Computed values

r2SCAN+SOC predicts that trigonal CuScS2 (P3m1) (remark: The undoped crystal's own electrons and holes change the coefficient by 10 μV/K or more up to 10¹⁸ per cm³ at 900 K, and the second set's often at heavier doping and lower temperature too. Those values hang on the gap, and on giving electrons and holes the same relaxation time. r2SCAN usually makes a gap too narrow. HSE06 gives these bands a gap of 1.89 eV) has a Seebeck coefficient at zero doping and 600 K with 1/τ(E) ∝ DOS(E) of 207 uV/K and a Seebeck coefficient at zero doping and 900 K with 1/τ(E) ∝ DOS(E) of 159 uV/K.